Simulation summary

DFT (r2SCAN) run on amorphous phase of InGaZnO4 (270 K/ps quench), In atom (neighbours O at 2.07, 2.08, 2.10, 2.20 and 2.26 Å; nearest metal Zn at 2.91 Å; 4.96 Å from the defect) at an O vacancy holding one H (charge 0; as H on metal; the missing O was bonded to 1 In and 3 Zn; nearest metals Zn at 1.9 Å, Zn at 2.1 Å, Zn at 2.3 Å, In at 2.5 Å and Ga at 3.7 Å) (remark: a learned potential made the glass; the structure isn't a minimum in HSE06; this form is never the stable one in HSE06) finished: s-channel spin population in the atom's projector augmented-wave sphere = 0.003 electrons, p-orbital spin population in the atom's PAW sphere = 0.005 electrons, d spin density integrated over the atom's PAW sphere = 0.002 electrons
LAK on r²SCAN geometries run on amorphous indium-zinc oxide (1:5 In:Zn), Zn atom (neighbours O at 1.93, 1.93 and 2.08 Å; nearest metal Zn at 2.47 Å; 2.16 Å from the defect) with the most spin in its sphere at an O vacancy holding one H (charge 0; as H on metal; the missing O was bonded to 1 In and 3 Zn; nearest metals Zn at 1.7 Å, Zn at 2.0 Å, Zn at 2.2 Å, In at 2.7 Å and Zn at 3.2 Å) (remark: a learned potential made the glass) finished: s-channel spin population in the atom's projector augmented-wave sphere = 0.077 electrons, p-orbital spin population in the atom's PAW sphere = 0.081 electrons, d spin density integrated over the atom's PAW sphere = -0.009 electrons
LAK on r²SCAN geometries run on amorphous indium-zinc oxide (5:1 In:Zn), In atom (neighbours O at 2.12, 2.18, 2.19, 2.26, 2.31 and 2.46 Å; nearest metal In at 3.40 Å; 4.68 Å from the defect) at an O vacancy with one H 2.6 Å away (charge 0; as H on metal; the missing O was bonded to 3 In; the metals nearest to the vacant site are In at 2.0 Å, In at 2.1 Å, In at 2.3 Å, Zn at 3.3 Å and Zn at 3.3 Å) (remark: a learned potential made the glass; it may ionize in a larger cell; this form is never the stable one in HSE06) finished: s-channel spin population in the atom's projector augmented-wave sphere = 0.003 electrons, p-orbital spin population in the atom's PAW sphere = 0.001 electrons, d spin density integrated over the atom's PAW sphere = 0.000 electrons
DFT (r2SCAN) run on amorphous oxide with a metal composition of In:Ga:Zn = 1:3:6, Zn atom (neighbours O at 1.89 and 1.90 Å; nearest metal Zn at 2.63 Å; 1.75 Å from the defect) with the most spin in its sphere at an O vacancy with one H 4.0 Å away (charge 0; as H on metal; the missing O was bonded to 1 Ga and 3 Zn; the metals nearest to the vacant site are Zn at 1.6 Å, Zn at 1.7 Å, Zn at 1.8 Å, Zn at 3.5 Å and Zn at 3.5 Å) (remark: a learned potential made the glass; this form is never the stable one in HSE06) finished: s-channel spin population in the atom's projector augmented-wave sphere = 0.099 electrons, p-orbital spin population in the atom's PAW sphere = 0.071 electrons, d spin density integrated over the atom's PAW sphere = 0.004 electrons